compound	space group	theory	electronic DOS in a window of about ±0.2 eV centered on the Fermi energy [states/eV per atom]	spin polarization P close to the Fermi level [%]	max. atomic spin moment ms [μ_B]
Ce3LuTe2SeS	Pm	DFT (PBEsol)	2.826	71.08	0.855
CuFeNi4	Pmmm	DFT (PBEsol)	1.227	-62.71	2.639